Ge1 O8 S2 (C2/m) by rVV10 => volume 13 Å³/atom
Ag1 B1 Pt2 (R3m) by PET-OMat-S (machine-learned potential) => volume 15 Å³/atom
Ti3Pd (Cmcm) by r2SCAN => volume 16 Å³/atom
ScCoAl5 (P4/mmm) by r2SCAN => volume 16 Å³/atom
As2 Ca1 La1 Pd2 (P-3m1), uniaxial strain ∥ [11-20]: +1.2% by PET-OMat-S (machine-learned potential) => volume 22 Å³/atom
Ge2 La2 Te1 (R-3m) by r2SCAN+SOC => volume 28 Å³/atom
Mn3 Pt2 (P4/mmm) by PET-OMat-S (machine-learned potential) (remark: not the ground state) => volume 15 Å³/atom
Au1 Ta1 (P4/mmm), SL with (m, n) = (3, 3) by r2SCAN => volume 18 Å³/atom
NbIO4F2 (P1) by SevenNet-0+D3(BJ) (machine-learned potential) => volume 15 Å³/atom
Ag2 K1 O4 P1 (I-42m) by HSE06 => volume 15 Å³/atom
F6 Sc1 Tl1 (R-3), uniaxial strain ∥ [0001]: +3.6% by TM => volume 14 Å³/atom
Ga4 O4 Si1 (I-4) by PBEsol => volume 16 Å³/atom